## Se3Th2 (space group Pnma)
r2SCAN, with independent particles results
optical constant k of the film at 365 nm: 0.91
real part of the film's complex refractive index at 365 nm: 3.33

## GdPd2Si (space group Pnma)
r2SCAN, with independent particles results
optical constant k of the film at 365 nm: 2.26
real part of the film's complex refractive index at 365 nm: 2.36

## MgSnY (space group I4/mmm)
r2SCAN, with independent particles results
optical constant k of the film at 365 nm: 2.45
real part of the film's complex refractive index at 365 nm: 2.79

## MnS6Ti2 (space group C2/m)
r2SCAN with the gap of HSE06, with independent particles results
optical constant k of the film at 365 nm: 1.27
real part of the film's complex refractive index at 365 nm: 2.69

## Pt3Te2 (space group Cmcm)
r2SCAN+rVV10, with independent particles results
optical constant k of the film at 365 nm: 2.79
real part of the film's complex refractive index at 365 nm: 2.34

## UNi2Si2 (space group I4/mmm)
r2SCAN, with independent particles results
optical constant k of the film at 365 nm: 1.71
real part of the film's complex refractive index at 365 nm: 2.76

## ScPb (space group P4/mmm)
r2SCAN, with independent particles results
optical constant k of the film at 365 nm: 2.80
real part of the film's complex refractive index at 365 nm: 2.33

## CuGaO3 (space group C2/m)
r2SCAN+U with the gap of HSE06, with independent particles results
optical constant k of the film at 365 nm: 1.27
real part of the film's complex refractive index at 365 nm: 2.73

## 3R-CaSi2 (space group R-3m)
r2SCAN, with independent particles results
optical constant k of the film at 365 nm: 2.43
real part of the film's complex refractive index at 365 nm: 3.13

## AlO3Sc perovskite
r2SCAN with the gap of HSE06, with independent particles results
optical constant k of the film at 365 nm: 0.00
real part of the film's complex refractive index at 365 nm: 2.01

## AsMn3 (space group Cmcm)
r2SCAN, with independent particles results
optical constant k of the film at 365 nm: 2.25
real part of the film's complex refractive index at 365 nm: 2.86

## Gd2InNi2 (space group Cmmm)
r2SCAN, with independent particles results
optical constant k of the film at 365 nm: 2.56
real part of the film's complex refractive index at 365 nm: 2.17